formula, case, theory, remark, result
heavily doped BP (F-43m) with 1.56% substitution of P by S ([S] = 6.7×10²⁰ cm⁻³), "neutral dopants arranged periodically, fixed undoped r2SCAN cell, without spin-orbit interaction", r2SCAN meta-GGA, not checked against measurements, "electron–dopant coupling strength (RMS matrix element × cell volume, Δk = 0.69 Å⁻¹, 0.04 eV from the CB edge) 8 eV Å³"
cubic ZnS (F-43m) with Al/(Al+Zn) = 3.12% (8.0×10²⁰ cm⁻³), "neutral dopants arranged periodically, fixed undoped r2SCAN cell, without spin-orbit interaction", r2SCAN meta-GGA, not checked against measurements, "electron–dopant coupling strength (RMS matrix element × cell volume, Δk = 0.58 Å⁻¹, 1.17 eV from the CB edge) 15 eV Å³"
cubic In2O3 (space group Ia-3) in which Re replaces 3.12% of the In atoms (9.5×10²⁰ cm⁻³), "charge-neutral periodic doping, site bonded to 6 oxygen atoms, cell fixed to the undoped r2SCAN lattice, dopant site symmetry -3, no spin-orbit interaction", HSE06 on r2SCAN geometries, not checked against measurements, "electron–dopant coupling strength (RMS matrix element × cell volume, Δk = 0.62 Å⁻¹, 1.21 eV from the CB edge) 29 eV Å³"
wurtzite CdS (P63mc) with I on 2.78% of the S sites (5.5×10²⁰ cm⁻³), "periodic array of neutral dopants, at the undoped r2SCAN+rVV10 lattice, no spin-orbit coupling", TASK on r2SCAN geometries, not checked against measurements, "electron–dopant coupling strength (RMS matrix element × cell volume, Δk = 0.47 Å⁻¹, 0.85 eV from the CB edge) 61 eV Å³"
BN in the cubic F-43m structure with 1.56% of the B atoms replaced by C (1.3×10²¹ cm⁻³), "ordered neutral dopants, r2SCAN lattice parameters of the pristine host, site symmetry 3m, spin-orbit coupling neglected", r2SCAN meta-GGA, not checked against measurements, "electron–dopant coupling strength (RMS matrix element × cell volume, Δk = 1.74 Å⁻¹, 0.00 eV from the CB edge) 64 eV Å³"
heavily doped BP (F-43m) with 1.56% substitution of P by Te ([Te] = 6.7×10²⁰ cm⁻³), "neutral dopants arranged periodically, fixed undoped r2SCAN cell, without spin-orbit interaction", LAK on r2SCAN geometries, not checked against measurements, "electron–dopant coupling strength (RMS matrix element × cell volume, Δk = 0.69 Å⁻¹, 0.04 eV from the CB edge) 23 eV Å³"
"Zn2SnO4 (P4122):Ti_Zn 6.25%, 1.5×10²¹ cm⁻³", "charge-neutral periodic doping, site bonded to 6 oxygen atoms, cell fixed to the undoped r2SCAN lattice, dopant site symmetry 2, no spin-orbit interaction", HSE06 on r2SCAN geometries, not checked against measurements, "electron–dopant coupling strength (RMS matrix element × cell volume, Δk = 0.81 Å⁻¹, 1.69 eV from the CB edge) 13 eV Å³"
InN in the P63mc structure containing 4.5×10²⁰ germanium impurities per cubic centimeter on 1.39% of the indium lattice positions, "neutral dopants arranged periodically, fixed undoped r2SCAN cell, without spin-orbit interaction", LAK on r2SCAN geometries, not checked against measurements, "electron–dopant coupling strength (RMS matrix element × cell volume, Δk = 0.37 Å⁻¹, 0.90 eV from the CB edge) 33 eV Å³"